Pd-site Mn in L12 FePd3 (1 out of 24) was studied in PBEsol, where its N(E) within ~0.4 eV of EF equals 0.991 states/eV per atom, its spin polarization near EF equals -48.71 %, its total spin moment per cell equals 37.81 μB and its highest spin moment of any atom equals 3.715 μB.